Computed values

| Formula | Space group | Method | E_form [eV per atom] |
|---|---|---|---|
| Sr2Ca2GeTe2 | Fdd2 | r2SCAN+rVV10 | -1.38 |
| La3Pd20Ge6 | Fm-3m | DFT-PBEsol | -0.68 |
| Y(NH2)3 | R-3 | DFT-r2SCAN | -0.69 |
| Nb20C15O4 | P2/m | DFT-r2SCAN | -0.91 |
| Ba2LaReO6 | P21 | DFT-r2SCAN | -2.72 |
| hR24-WB3 | - | DFT-r2SCAN | -0.31 |
| Se2S7 | P31 | r2SCAN+rVV10 | 0.04 |
| SrCe2O4 | Cc | DFT-r2SCAN | -3.39 |
| Sc9Sb3N8 | P-3m1 | DFT-r2SCAN | -1.79 |
| Cu4NiPt4IrTe11I4 | C2/m | r2SCAN+rVV10 | -0.24 |
| BeCoRhO4 | P4122 | DFT-r2SCAN | -1.55 |
| K8Zn4Ge4O15(O2) | P21 | DFT-r2SCAN | -1.80 |